r2SCAN run on amorphous InGaZnO4 (a-InGaZnO4), O atom (bonded to 1 In, 1 Ga and 2 Zn; 3.50 Å from the defect) at an O vacancy holding one H (charge -1; as H on metal; the missing O was bonded to 1 In, 1 Ga and 1 Zn; nearest metals Ga at 1.4 Å, In at 1.7 Å, Zn at 2.2 Å, Zn at 3.3 Å and In at 3.5 Å) (remark: not checked against measurements; a learned potential made the glass; metals trap two of the electrons, and in HSE06 such forms are almost never as stable as charge +1; without the cell's charged background, about 0.2 eV higher per unit of positive charge; with the core hole its sign may differ) finished: O 1s binding energy shift in the initial-state approximation, relative to the O mean in the pristine film = -0.16 eV, O 1s BE shift (initial state only, same atom, defective minus pristine) = -0.08 eV